Calculated properties

Within r²SCAN+U, FeLiO6Si2 in P21/c, No. 14 (T = 300 K) is found to have a frequency below which phonons contribute 50% of κ_L in 100 nm grains of 102 cm^-1 and a frequency below which phonons contribute 90% of κ_L in 100 nm grains of 345 cm^-1.
MgMn2O6Zn in R3, No. 146 (T = 300 K) was studied in r²SCAN+U, where its frequency below which phonons contribute 50% of κ_L in 100 nm grains equals 101 cm^-1 and its frequency below which phonons contribute 90% of κ_L in 100 nm grains equals 280 cm^-1.